DFT results

At the r2SCAN+U level, CrAlNiO4 (P4122, #91) shows a separation of the two highest valence bands in the VBM spin channel of 0.00 eV.
According to r2SCAN, OsRb2F6 (P-3m1, #164) has a separation of the two highest valence bands in the VBM spin channel of 0.61 eV.